{"compound": "La2TaNbSe8", "space_group": "C2", "method": "DFT-r2SCAN", "average nearest-neighbor distance at the 8-coordinate La site [Å]": 3.091}